Calculated properties

## Cs2TlMnCl6(110) surface in Fm-3m, cubic, 14.9 Å film
DFT-HSE06 results
workfunction: 6.0 eV

## CrMn3Te8 in R-3m, rhombohedral, atomically thin sheet, 1 layer
DFT-HSE06 results
workfunction: 5.1 eV